{"formula": "tetragonal VNbO₄", "sg": "I4̄m2", "case": "spins alternating (001) planes", "xc": "DFT (PBE)", "remark": "doubtful: it includes the strain energy of another functional's geometry", "energy difference E − E_FM (reference initialized as FM) [meV per V atom]": 12.17}
{"formula": "monoclinic HfVO₄", "sg": "P2₁", "case": "no spin", "xc": "DFT (PBE)", "remark": "doubtful", "energy difference E − E_FM (reference initialized as FM) [meV per V atom]": 228.1}